DFT results

Formula	Symmetry	Case	Functional	Remark	Result
silicon (100)-(2×1) with a single hydrogen on each dimer atom	-	etch step (*Ge)2(*SiH)SiH + HCl(g) → (*Ge)2SiHCl + *SiH2 (HCl breaking the Si-Si dimer bond; Ge in place of two of the site's Si neighbours), simulation cell with a 1.18 nm² cross-section parallel to the surface	transition-state theory on rev-vdW-DF2//r²SCAN+rVV10	r2SCAN+rVV10 missed its lab check on barriers	log10 of the gas-surface reaction rate per open site in s⁻¹ at 1 Torr and 25 °C, gas phase as the initial state -14.7; log10 of the gas-surface reaction rate per open site in s⁻¹ at 1 Torr and 250 °C, gas phase as the initial state -7.1; log10 of the gas-surface reaction rate per open site in s⁻¹ at 1 Torr and 600 °C, gas phase as the initial state -2.9; base-10 logarithm of the forward rate constant in s⁻¹ at 25 °C, with the adsorbed state as the initial state -7.9
β-Ga2O3 (C2/m) with W on 2.5% of the Ga sites (9.5×10²⁰ cm⁻³)	-	periodic array of neutral dopants, site beside 6 O, at the undoped r2SCAN lattice, no spin-orbit coupling	TASK on r²SCAN geometries	not checked against measurements; other states lie between the host-like edges	theoretical E_g between filled and empty bands (doped supercell, sampled k-points) 0.357 eV
cubic Nb (niobium)	Im3̄m, cubic	isolated 2.97 nm thick (111) slab, thickness 31 ML, temperature 300 K, current direction [101̄], resolved by atomic-sphere weights	r²SCAN	a slightly lower magnetic state may exist	percentage of ballistic conductance due to states more than 75% localized within 5 Å of the surface 0.0 %
tetragonal Pt₂CuAl	P4/mmm, tetragonal	crystal structure from r2SCAN	r²SCAN+SOC + Boltzmann transport with a constant mean free path	the same calculation in r2SCAN missed its lab check	apparent carrier concentration from the magnitude of the mean Hall coefficient at 295 K 1.12 ×10²² cm⁻³; Hall mobility per nm of mean free path at 295 K 2.67 cm2/V·s